Calculated properties

At the PBE0-D3(BJ)//ωB97X-D3(BJ) level, gaseous Co(CF3)(CO)3 (name: tricarbonyl(trifluoromethyl)cobalt) (remark: not checked against measurements; a ground state's spin is unsure) shows an adiabatic ionization energy of 7.84 eV and a vertical first electron affinity of 1.57 eV.